Simulation summary

Calculations on the coherent interface of C54 TiSi2(001) with Al-terminated α-Al2O3(0001) (matched at 1:1 surface cells, rotated by 0.1°, Al2O3 strained by 0.4% and -0.2%, with a the shortest axis and c the longest) with r2SCAN+rVV10 (remark: not checked against measurements; an idealized interface; a lower structure may exist; the interface was relaxed in a higher electronic state) yield a work of separation for cleavage within the TiSi2, with its interfacial layer left attached of 2.72 J m-2.
Calculations on the coincidence interface of C54 TiSi2(001) with Si-terminated 3C-SiC(111) (matched at 3:7 surface cells, rotated by 10.7°, SiC strained by 1.6% and 1%, with a the shortest axis and c the longest) with RPBE (remark: not checked against measurements; an idealized interface) yield a work of separation for cleavage within the TiSi2, with its interfacial layer left attached of 2.45 J m-2.
Calculations on the coincidence interface of C54 TiSi2(001) with Ru(0001) (matched at 1:3 surface cells, rotated by 29.9°, Ru strained by 2% and 1.4%, with a the shortest axis and c the longest) with RPBE (remark: not checked against measurements; an idealized interface) yield a work of separation for cleavage within the TiSi2, with its interfacial layer left attached of 2.95 J m-2.
With r²SCAN, we obtain for the coincidence interface of C54 TiSi2(001) with bcc Ta(110) (matched at 6:15 surface cells, rotated by 10.7°, Ta strained by 1.6% and 0.2%, with a the shortest axis and c the longest) (remark: not checked against measurements; an idealized interface; its electronic or magnetic state is unsure) a work of separation for cleavage within the TiSi2, with its interfacial layer left attached of 2.99 J m-2.